Calculated properties

| compound | space group | system | functional | remark | result | observed |
|---|---|---|---|---|---|---|
| SrCaFeBiO6 | F-43m | - | PBEsol | - | density of states N(E) averaged over approximately EF ± 0.2 eV 0.329 states/eV per atom; electron spin polarization in an energy window around EF -82.16 %; largest local magnetic moment (spin contribution) 2.422 μ_B | - |
| hexagonal close-packed Pt | - | - | PBE | - | density of states N(E) averaged over approximately EF ± 0.2 eV 1.948 states/eV per atom; average band velocity magnitude at EF 3.645 10⁵ m/s | - |
| fcc Ag | - | - | PBEsol | - | density of states N(E) averaged over approximately EF ± 0.2 eV 0.263 states/eV per atom; average band velocity magnitude at EF 14.18 10⁵ m/s; Voigt–Reuss–Hill shear modulus 35.07 GPa; Hill-averaged Young's modulus 95.77 GPa; C12 106.1 GPa; C44 53.44 GPa | shear modulus 27 GPa, Young's modulus 75 GPa (fcc), C12 93.4 GPa (A1, single crystal, 298 K, adiabatic), C44 46.1 GPa (fcc, 298 K) |
| MnFe2CoPt2 | P2/m | - | PBEsol | - | density of states N(E) averaged over approximately EF ± 0.2 eV 0.929 states/eV per atom; electron spin polarization in an energy window around EF -48.14 %; largest local magnetic moment (spin contribution) 3.360 μ_B | - |
| NiSi | Pmmn | biaxial ε∥ = +3.6%, (010) plane | SCAN | - | density of states N(E) averaged over approximately EF ± 0.2 eV 0.276 states/eV per atom; average band velocity magnitude at EF 6.139 10⁵ m/s | - |
| gamma-CuTi-type TiAg | - | - | WC | - | density of states N(E) averaged over approximately EF ± 0.2 eV 0.467 states/eV per atom | - |
| TiB | Pnma | biaxial ε∥ = -1.6%, (001) plane | PBEsol | - | density of states N(E) averaged over approximately EF ± 0.2 eV 0.494 states/eV per atom; total energy per atom referenced to zero strain 10.72 meV per atom; ⟨σ∥⟩ (tension positive) -9.411 GPa | - |
| MnPtAlSn | F-43m | lattice fixed to that of MnNiAlSn | PBE | - | density of states N(E) averaged over approximately EF ± 0.2 eV 0.679 states/eV per atom; average band velocity magnitude at EF 2.778 10⁵ m/s; electron spin polarization in an energy window around EF -67.47 %; largest local magnetic moment (spin contribution) 3.199 μ_B | - |
| NiAgPt2 | R-3m | lattice fixed to that of NiAgCu2 | PBEsol | doubtful | density of states N(E) averaged over approximately EF ± 0.2 eV 1.023 states/eV per atom | - |
| ordered NiGe0.25Si0.75 | R3 | biaxial ε∥ = +1.2%, (0001) plane | TPSS | - | density of states N(E) averaged over approximately EF ± 0.2 eV 0.350 states/eV per atom | - |
| ordered Ta3Ge0.5Si0.5 | Pm-3 | biaxial ε∥ = -2%, (001) plane | PBEsol | - | density of states N(E) averaged over approximately EF ± 0.2 eV 0.979 states/eV per atom; total energy per atom referenced to zero strain 17.65 meV per atom; ⟨σ∥⟩ (tension positive) -8.890 GPa | - |
| PtIrGe2 | Pmc21 | +1.6% biaxial strain in the (001) plane | LDA | - | density of states N(E) averaged over approximately EF ± 0.2 eV 0.170 states/eV per atom | - |
| Ta2Nb3N5 | R-3m | - | r2SCAN | - | density of states N(E) averaged over approximately EF ± 0.2 eV 0.439 states/eV per atom | - |
| YHf2Ta | Pmm2 | biaxial ε∥ = -1.6%, (001) plane | LDA | - | density of states N(E) averaged over approximately EF ± 0.2 eV 1.075 states/eV per atom | - |
| TaNb3As2P2 | Pmm2 | -1.2% uniaxial strain along [001] | PBEsol | - | density of states N(E) averaged over approximately EF ± 0.2 eV 0.165 states/eV per atom; total energy per atom referenced to zero strain 1.548 meV per atom; uniaxial stress (+ tensile, − compressive) -2.397 GPa | - |
| SrCaMn2O6 | P4/mmm | - | PBE | not the ground state; doubtful | density of states N(E) averaged over approximately EF ± 0.2 eV 0.224 states/eV per atom; electron spin polarization in an energy window around EF 95.53 % | - |
| cubic Laves phase CaPt2 | - | - | AM05 | - | density of states N(E) averaged over approximately EF ± 0.2 eV 0.705 states/eV per atom | - |
| EuGe2-type CaSi2 | P-3m1 | biaxial ε∥ = -1.5%, (11-20) plane | WC | - | density of states N(E) averaged over approximately EF ± 0.2 eV 0.207 states/eV per atom; average band velocity magnitude at EF 6.446 10⁵ m/s | - |
| alpha-Sr2VO4 | - | biaxial ε∥ = +0.75%, (110) plane | optB86b-vdW | - | density of states N(E) averaged over approximately EF ± 0.2 eV 0.324 states/eV per atom; electron spin polarization in an energy window around EF 82.77 %; largest local magnetic moment (spin contribution) 0.756 μ_B | - |
| PtIrGeSi | Pm | - | PBE | - | density of states N(E) averaged over approximately EF ± 0.2 eV 0.159 states/eV per atom | - |
| Nb3WC2 | Cm | - | r2SCAN | - | density of states N(E) averaged over approximately EF ± 0.2 eV 0.383 states/eV per atom | - |
| ScTe | P6_3/mmc | - | PBEsol | - | density of states N(E) averaged over approximately EF ± 0.2 eV 0.517 states/eV per atom | - |
| ordered Hf0.25Ti0.75Si | Pm | +2% (001) biaxial strain, out-of-plane dimension fixed | rSCAN | - | density of states N(E) averaged over approximately EF ± 0.2 eV 0.283 states/eV per atom | - |
| Ti3NbN4 | Cmmm | lattice fixed to that of Zr3NbN4 | PBEsol | - | density of states N(E) averaged over approximately EF ± 0.2 eV 0.541 states/eV per atom | - |
| L12 YAl3 | - | - | PBEsol | - | density of states N(E) averaged over approximately EF ± 0.2 eV 0.308 states/eV per atom; average band velocity magnitude at EF 7.879 10⁵ m/s; Voigt–Reuss–Hill shear modulus 65.45 GPa; Hill-averaged Young's modulus 154.8 GPa; C11 164.7 GPa; C12 39.46 GPa | - |
| RuNiCu3 | I4mm | biaxial ε∥ = -1.6%, (110) plane | LAK | - | density of states N(E) averaged over approximately EF ± 0.2 eV 0.921 states/eV per atom | - |
| ordered Nb0.5Ta0.5Ge | Pmm2 | - | MS2 | - | density of states N(E) averaged over approximately EF ± 0.2 eV 0.367 states/eV per atom; average band velocity magnitude at EF 6.473 10⁵ m/s | - |
| AlSbP2Br2 | P2/m | 4 GPa | PBEsol+D3(BJ) | - | density of states N(E) averaged over approximately EF ± 0.2 eV 0.232 states/eV per atom | - |
| GaAs | P63/mmc | - | PBEsol | - | density of states N(E) averaged over approximately EF ± 0.2 eV 0.433 states/eV per atom; average band velocity magnitude at EF 8.955 10⁵ m/s; E − EZB 290.7 meV per atom | - |
| ScCo6InN2 | P4/mmm | biaxial ε∥ = -2%, (001) plane | PBEsol | - | density of states N(E) averaged over approximately EF ± 0.2 eV 0.705 states/eV per atom; electron spin polarization in an energy window around EF -18.30 %; largest local magnetic moment (spin contribution) 0.837 μ_B; total energy per atom referenced to zero strain 11.89 meV per atom; ⟨σ∥⟩ (tension positive) -8.601 GPa | - |
| beta-CoGa | - | -4.5% (001) biaxial strain, out-of-plane dimension fixed | PBEsol | - | density of states N(E) averaged over approximately EF ± 0.2 eV 0.490 states/eV per atom; average band velocity magnitude at EF 3.347 10⁵ m/s; total energy per atom referenced to zero strain 70.19 meV per atom; ⟨σ∥⟩ (tension positive) -23.99 GPa | - |
| fluorite-type NiSi2 | - | - | LDA | - | density of states N(E) averaged over approximately EF ± 0.2 eV 0.291 states/eV per atom; average band velocity magnitude at EF 6.616 10⁵ m/s; Voigt–Reuss–Hill shear modulus 54.93 GPa; Hill-averaged Young's modulus 148.5 GPa; C11 210.0 GPa; C12 146.2 GPa | - |